Simulation summary

Sc7AlN8 (C2/m)
functional: DFT (PBEsol)
min. N–1NN distance: 2.140 angstrom
longest N bond length in the first coordination shell: 2.279 angstrom

Ti6CN5 (C2/m)
functional: r2SCAN meta-GGA
min. N–1NN distance: 2.113 angstrom
longest N bond length in the first coordination shell: 2.177 angstrom

ordered In0.25Ga0.625Al0.125N (Cm)
functional: DFT (PBEsol)
min. N–1NN distance: 1.882 angstrom
longest N bond length in the first coordination shell: 2.159 angstrom

Ti3Zr2HfN6 (Cm)
functional: r2SCAN meta-GGA
min. N–1NN distance: 2.093 angstrom
longest N bond length in the first coordination shell: 2.284 angstrom

Sc5InN6 (C2/m)
functional: DFT (PBE)
min. N–1NN distance: 2.217 angstrom
longest N bond length in the first coordination shell: 2.345 angstrom

AlGaYN3 (Cm)
functional: DFT (PBE)
min. N–1NN distance: 1.897 angstrom
longest N bond length in the first coordination shell: 2.009 angstrom

ordered Ga0.5Al0.5N (Cm)
functional: DFT (PBE)
min. N–1NN distance: 1.898 angstrom
longest N bond length in the first coordination shell: 1.975 angstrom

ordered YSc1.5Al0.5N3 (C2/m)
functional: DFT (PBE)
min. N–1NN distance: 2.163 angstrom
longest N bond length in the first coordination shell: 2.405 angstrom